{"formula": "cleavage of NH2* into NH* + H* on a D0₂₃ ZrAl3(110) slab terminated by Al", "xc": "optB88-vdW//rev-vdW-DF2", "remark": "the same calculation in rev-vdW-DF2 missed its lab check", "Ea from the adsorbed reactant [eV]": 1.36}
{"formula": "reaction Ir(acac)(CO)2* → Ir(acac)(CO)* + CO* on Ir(211) precovered with 7.7 CO per nm²", "case": "1.82 nm² cell, acac: acetylacetonate", "xc": "optB88-vdW//rev-vdW-DF2", "remark": "the same calculation in rev-vdW-DF2 missed its lab check on clean surfaces' barriers; an adsorbed state may be short-lived; it may split as it lands", "Ea from the adsorbed reactant [eV]": 0.04}
{"formula": "the reaction Co(tmeda)Cl2* → Co(CH3N(CH2)CH2CH2N(CH3)CH3)Cl2* + H* on Si-terminated CoSi2(111) precovered with 8.1 Cl per nm²", "case": "1.49 nm² cell, tmeda: tetramethylethylenediamine", "xc": "r2SCAN+rVV10//rev-vdW-DF2", "remark": "the same calculation in rev-vdW-DF2 missed its lab check on clean surfaces' barriers; the surface itself rearranges; the barrier may be far too high, as the path may not begin at the reactant's lowest pose", "Ea from the adsorbed reactant [eV]": 2.84}
{"formula": "reaction MoHCp(CO)3* → MoHCp(CO)2* + CO* on Mo(110) precovered with 9.1 CO per nm²", "case": "cell cross-section 1.75 nm^2", "xc": "rev-vdW-DF2", "remark": "this method missed its lab check on clean surfaces' barriers; the saddle has no imaginary mode on a rigid slab", "Ea from the adsorbed reactant [eV]": 0.11, "transition-state energy relative to that on the clean surface, both referenced to the gas phase [eV]": 1.42}
{"formula": "elementary step SiH2CH3* → CH3* + SiH2* over Si/Ti-terminated C54-TiSi2(131) with lattice axes ordered a < b < c", "xc": "r2SCAN+rVV10//rev-vdW-DF2", "remark": "the same calculation in rev-vdW-DF2 missed its lab check; the saddle has no imaginary mode on a rigid slab", "Ea from the adsorbed reactant [eV]": 0.53}
{"formula": "reaction Al(C2H5)2(Cp)* → Al(C2H5)2* + (Cp)* on Al-terminated θ-CuAl2(001)", "xc": "r2SCAN+rVV10//rev-vdW-DF2", "remark": "the same calculation in rev-vdW-DF2 missed its lab check; an adsorbate's ring lies on the surface, and has nearly left its metal", "Ea from the adsorbed reactant [eV]": 0.30}
{"formula": "the reaction Rh(CH2CHCH2)3* → Rh(CH2CHCH2)2* + CH2CHCH2* on Rh(211) precovered with 7.3 CO per nm²", "case": "1.78 nm² cell", "xc": "RPBE//rev-vdW-DF2", "remark": "an adsorbed state may be short-lived; the reactant is unbound in this method, so this means little", "Ea from the adsorbed reactant [eV]": 0.06}
{"formula": "SiH3N(CH3)2* → SiH2N(CH3)2* + H* step on CsCl-type RuSi(110) with Ru/Si termination and a PF3 precoverage of 3.1 nm⁻²", "case": "cell cross-section 0.97 nm^2", "xc": "RPBE//rev-vdW-DF2", "Ea from the adsorbed reactant [eV]": 0.18, "transition-state energy relative to the gas-phase reactant [eV]": 0.02, "transition-state energy relative to that on the clean surface, both referenced to the gas phase [eV]": 0.74}
{"formula": "the reaction H2O* → OH* + H* on Al-terminated NiAl(100)", "xc": "optB88-vdW//rev-vdW-DF2", "remark": "the same calculation in rev-vdW-DF2 missed its lab check", "Ea from the adsorbed reactant [eV]": 0.24, "transition-state energy relative to the gas-phase reactant [eV]": -0.63}
{"formula": "elementary step CH3CH2O* + * → CH3CHO* + H* on Ni(111)", "xc": "RPBE//rev-vdW-DF2", "Ea from the adsorbed reactant [eV]": 1.00}
{"formula": "dissociation of adsorbed HfNF2 into adsorbed HfF2 and N on Hf/N-terminated HfN(100)", "xc": "r2SCAN+rVV10//rev-vdW-DF2", "remark": "the same calculation in rev-vdW-DF2 missed its lab check; the saddle has no imaginary mode on a rigid slab; a much lower path may exist", "Ea from the adsorbed reactant [eV]": 2.95}
{"formula": "Ru(dmbd)(CO)3(ads) → Ru(CH3C(CH2)C(CH2)CH2)(CO)3(ads) + H(ads) on Ru(10-15) bearing 5.9 CO per square nanometre", "case": "1.69 nm² cell, dmbd: 2,3-dimethylbutadiene", "xc": "optB88-vdW//rev-vdW-DF2", "remark": "the same calculation in rev-vdW-DF2 missed its lab check on clean surfaces' barriers", "Ea from the adsorbed reactant [eV]": 0.39}
{"formula": "dissociation of adsorbed SiH2CH3 into adsorbed SiHCH3 and H on Mo/Si-terminated tetragonal MoSi2(110)", "xc": "optB88-vdW//rev-vdW-DF2", "remark": "the same calculation in rev-vdW-DF2 missed its lab check", "Ea from the adsorbed reactant [eV]": 0.28}
{"formula": "CH3N(CH3)CH2CH2NCH3_ads → CH3N(CH3)CH2CHNCH3_ads + H_ads on aluminum-terminated Ni2Al3(10-11)", "xc": "r2SCAN+rVV10//rev-vdW-DF2", "remark": "the same calculation in rev-vdW-DF2 missed its lab check", "Ea from the adsorbed reactant [eV]": 1.51}
{"formula": "reaction Si2Cl6* → 2 SiCl3* on Co/Si-terminated CoSi(100) precovered with 0.6 iPr-dad per nm²", "case": "1.56 nm² cell, iPr-dad: 1,4-diisopropyl-1,4-diazabutadiene", "xc": "rev-vdW-DF2", "remark": "this method missed its lab check on clean surfaces' barriers; an adsorbed state may be short-lived; the saddle is mainly another motion than the bond's breaking; further bonds break past the saddle", "Ea from the adsorbed reactant [eV]": 0.17}
{"formula": "elementary step HCOO* + * → HCO* + O* on Pt(111)", "xc": "rev-vdW-DF2", "remark": "this method missed its lab check", "Ea from the adsorbed reactant [eV]": 1.56}
{"formula": "the reaction PtF4* → PtF3* + F* on Si-terminated PtSi(011) (axes b < a < c) precovered with 12.7 Pt per nm²", "case": "1.58 nm² cell", "xc": "rev-vdW-DF2", "remark": "this method missed its lab check on clean surfaces' barriers; the surface itself rearranges; the layer rearranges into a lower form than its reference; an adsorbed state may be short-lived; the layer has a lower arrangement that the search missed; counts from the reactant's rearranged layer; the top may be too high, as its layer is in a higher form than the reactant's; the layer is metastable", "Ea from the adsorbed reactant [eV]": 0.18}
{"formula": "CH2CH* → CH2C* + H* on Al/Cu-terminated η2-CuAl(001) (axes b < c < a)", "xc": "optB88-vdW//rev-vdW-DF2", "remark": "the same calculation in rev-vdW-DF2 missed its lab check", "Ea from the adsorbed reactant [eV]": 1.52}
{"formula": "reaction SiH3N(CH3)2* → N(CH3)2* + SiH3* on Ni-terminated δ-Ni2Si(100) (axes b < a < c) precovered with 3.8 N(CH3)2 per nm²", "case": "cell cross-section 1.05 nm^2", "xc": "r2SCAN+rVV10//rev-vdW-DF2", "remark": "the same calculation in rev-vdW-DF2 missed its lab check on clean surfaces' barriers; the surface itself rearranges; the layer rearranges into a higher form than its reference, and a lower one may exist; the barrier may be too high, as the path starts above the reactants' lowest state; may include the slab's own magnetism", "Ea from the adsorbed reactant [eV]": 1.77}
{"formula": "Ni(PF3)4_ad → Ni(PF3)3_ad + PF3_ad on NiSi(010) (Ni/Si-term., b < a < c)", "xc": "rev-vdW-DF2", "remark": "this method missed its lab check; the surface itself rearranges; only an estimate, as no saddle converged", "Ea from the adsorbed reactant [eV]": 1.40, "transition-state energy relative to the gas-phase reactant [eV]": 0.94}
{"formula": "reaction SiHCl3* → SiHCl2* + Cl* on Si-terminated Mo3Si(110) precovered with 8.9 Cl per nm²", "case": "cell cross-section 1.35 nm^2", "xc": "rev-vdW-DF2", "remark": "this method missed its lab check on clean surfaces' barriers; the saddle has no imaginary mode on a rigid slab; the surface itself rearranges; the layer rearranges into a higher form than its reference, and a lower one may exist; DFT didn't follow the whole path; the saddle is mainly another motion than the bond's breaking", "Ea from the adsorbed reactant [eV]": 3.19, "transition-state energy relative to the gas-phase reactant [eV]": 2.89}